{"formula": "Cl/Pt(110) with 18.4 Cl atoms nm⁻² adsorbed on the originally clean surface", "case": "0.87 nm² supercell", "xc": "r2SCAN+rVV10", "remark": "a rebuilt layer, which a real surface needn't reach; from a provisional projection; its electronic state is in doubt; r2SCAN+rVV10's magnetism here may be an artefact", "mean ICOHP of the intact back bonds to Pt before the modification (surface Pt bonded to 1 Cl of the added atoms) [eV]": -1.02, "mean ICOHP of the intact back bonds to Pt after the modification (surface Pt bonded to 1 Cl of the added atoms) [eV]": -1.18}